Calculated properties

In-substituted wurtzite GaN (33.3% cation-site substitution), (0001) thin film, +3% epitaxial strain, one Ga32In16N48 SQS supercell, lowest unconstrained path found for ferroelectric switching of 48 f.u. | LDA (remark: not checked against measurements) | energy barrier for polarization reversal 96.0 meV per formula unit
the gas-phase dissociation WO(NH2)⁺ → W(NH2)⁺ + O | ωB97M-V//ωB97X-D3(BJ) (remark: not checked against measurements; a ground state's spin is unsure) | ΔE_diss(0 K) 6.46 eV
hydroxylated hexagonal La2O3(0001), with 10.0 OH per nm², reaction O-Hf(NMe2)3* + H2O → O-Hf(NMe2)2(OH)* + HNMe2 (co-reactant's ligand exchange; following O-H* + Hf(NMe2)4 → O-Hf(NMe2)3* + HNMe2; the grafted Hf is bonded to one O and two OH of the surface), 1.20 nm² cell | RPBE//r²SCAN+rVV10 (remark: r2SCAN+rVV10 missed its lab check on barriers; a higher saddle may lie on the way; the saddle covers only a later part of the step) | Ea from the start of the path 0.92 eV | ΔE‡ measured from the infinitely separated reactants 0.00 eV | reverse barrier from the adsorbed products 0.00 eV | maximum uphill energy along the full pathway through desorption, from any state to any later one 0.92 eV
amorphous HfO2 with 6.7 OH per 100 Å² of surface, reaction C3H9Si* + H2 → C3H10Si + H* at a full inhibitor layer of (dimethylamino)trimethylsilane (bound by SiMe3(NMe2) + H* → SiC3H9* + C2H7N; 2.5 per nm²), surface cell area 1.19 nm² | r²SCAN+rVV10 (remark: this method missed its lab check on layers' densities and losses; one patch of a glass that a learned potential made) | energy barrier with respect to the adsorbed state 2.38 eV | transition-state level, with the zero of energy at the separated reactants 2.25 eV | reaction energy to the adsorbed products, relative to the separated reactants 0.80 eV | ΔEr for non-interacting reactants going to non-interacting products 1.31 eV | ΔE_des (gaseous product) 0.51 eV
hydroxylated α-quartz SiO2(0001) (9.7 geminal OH/nm²), N atom (in C11H25HfN3; bonded to H, 2 C and Hf; donating an H bond to O; N-C 1.47 to 1.48 Å, N-Hf 2.39 Å) of reacted HfCp(NMe2)3 (turned into C11H25HfN3 (with H2 from the slab, on O)), surface coverage 0.70 nm⁻² | PBEsol ΔSCF on r²SCAN+rVV10 geometries (remark: its lab check passed, but had no case like this; other products may be lower) | N 1s core-electron binding energy (CEBE) from the adsorbate-free substrate's vacuum level on a scale anchored to one measured line 406.14 eV
4H-SiC, carbon-site boron, 4H, C(k) site, q = -1 | HSE06 | B–Si distance to the 4 nearest Si neighbors 1.90 Å | force constant k of the B–Si stretch (4 nearest Si atoms) 14.2 eV/Å²
abstraction reaction IrF6 + H → IrF5 + HF in the gas phase | PW6B95-D3(BJ)//ωB97X-D3(BJ) (remark: the same calculation in ωB97M-V missed its lab check on activation energies; spin-contaminated; part of the path wasn't followed, so the barrier may be higher; strong spin-orbit coupling is left out) | TS enthalpy relative to isolated reactants (triplet surface, T = 298 K) -11.5 kJ mol⁻¹
single Pt adatom on TiN(111) with 1 ML of O occupying the sites of the next N layer | transition-state theory on rev-vdW-DF2 with r²SCAN+rVV10's prefactor (remark: the same calculation in r2SCAN+rVV10 missed its lab check on barriers; the adatom is metastable, as it's lower once it enters or rearranges the surface; an idealized termination) | surface-diffusion hop rate per path, lowest-barrier direction, 25 °C 2.5e+08 s⁻¹ | surface-diffusion hop rate per path, lowest-barrier direction, 100 °C 2.1e+09 s⁻¹ | surface-diffusion hop rate per path, lowest-barrier direction, 250 °C 2.3e+10 s⁻¹ | surface-diffusion hop rate per path, lowest-barrier direction, 400 °C 8.8e+10 s⁻¹
reaction Al(N(CH3)2)* + H* → Al* + HN(CH3)2* on Al-terminated Al3Ta(110) | harmonic transition-state theory on RPBE//rev-vdW-DF2 (remark: a lower minimum lies just before the saddle) | log10(kf/s⁻¹) at 200 °C, per site at unit coverages 3.9 | log10(kf/s⁻¹) at 300 °C, per site at unit coverages 5.7 | log10(kf/s⁻¹) at 400 °C, per site at unit coverages 7.0
Al3Hf in I4/mmm, No. 139, aluminum-site nitrogen, Al on 2b sites, Al3Ti prototype (D0_22) | RPBE (remark: not checked against measurements) | ΔEf relative to the most stable N site (Al-rich limit set by E_f = 0 for a native defect) 1.30 eV | ΔEf relative to the most stable N site (Hf-rich limit set by E_f = 0 for a native defect) 0.58 eV | formation energy above that of the most favorable N site, for chemical potentials at the middle of their allowed range 0.94 eV
*N(CH3)3 → *CH3N(CH2)CH3 + *H on the Al/Rh-terminated RhAl(110) facet | r²SCAN+rVV10//rev-vdW-DF2 (remark: not checked against measurements) | energy of reaction with all species adsorbed separately -0.11 eV
bare CoSi2(111) slab whose topmost trilayer is Si–Co–Si, intact adsorbed C2H4, surface coverage 0.91 nm⁻² | r²SCAN on r²SCAN+rVV10 geometries | electron work function (EWF) with adsorbate 4.82 eV